Au2Al2STeSe2 (space group C2) by PET-MAD-S 1.6 (machine-learned potential) (remark: without LO-TO splitting) -> highest zone-center phonon frequency 395 cm⁻¹